## ErPt2 [Fd-3m]
the RPA on the rivals' mixture (on r²SCAN's orbitals) results
RPA energy relative to competing phases: 58 meV per atom

## OF2 [Aea2, no. 41]
the RPA on the rivals' mixture (on r²SCAN's orbitals) results
RPA energy relative to competing phases: 58 meV per atom

## HgMg2BiNa7TeO12 [P2, no. 3]
the RPA on the rivals' mixture (on r²SCAN's orbitals) results
RPA energy relative to competing phases: 28 meV per atom

## ZnGe4Se5 [R3m, no. 160]
the RPA on the rivals' mixture (on r²SCAN's orbitals) results
RPA energy relative to competing phases: 78 meV per atom

## Ba2C6N [P-3m1]
the RPA on the rivals' mixture (on r²SCAN's orbitals) results
RPA energy relative to competing phases: 35 meV per atom